r2SCAN on rescaled PBEsol geometries run on Co (P6_3/mmc), cleavage along a (0001) plane doped with Ni at Co sites, nickel sheet concentration 4.78/nm², equivalent to 1 in every 4 primitive planar cells, neutral supercell, split at an interlayer distance of 1.98 Å (remark: not checked against measurements) finished: W_sep(with Ni) − W_sep(pure) per Ni atom for rigid cleavage = -0.01 eV, maximum traction under rigid separation (estimated at the PBEsol peak-traction opening) = 34.0 GPa, relative change in peak traction with respect to the pure crystal, estimated at the PBEsol peak opening = -2.2 %